Computed values

α-aluminum oxide, substitutional vanadium impurity at the Al site, in its lowest form at each charge; DD-r²SCAN (remark: the supercell may bias an open shell's anisotropy; not checked against measurements); slope of the formation energy with tensile biaxial strain in the (001) plane (charge -1, Fermi level at the valence band top) -298 meV/%; slope of the formation energy with tensile strain under uniaxial stress along [100] (charge -1, Fermi level at the valence band top) -105 meV/%
HfO2 (space group Pca21), N on O's site next to N on O's site, in its lowest form at each charge; HSE06 (remark: the supercell may bias an open shell's anisotropy; not checked against measurements); slope of the formation energy with tensile biaxial strain in the (001) plane (charge +1, Fermi level at the valence band top) -63 meV/%; slope of the formation energy with tensile strain under uniaxial stress along [100] (charge +1, Fermi level at the valence band top) 19 meV/%
β-Ga2O3 (space group C2/m), Mg on Ga's site next to Si on Ga's site, in its lowest form at each charge; DD-r²SCAN (remark: the supercell may bias an open shell's anisotropy; not checked against measurements); slope of the formation energy with tensile biaxial strain in the (001) plane (charge +1, Fermi level at the valence band top) 5 meV/%; slope of the formation energy with tensile strain under uniaxial stress along [100] (charge +1, Fermi level at the valence band top) -8 meV/%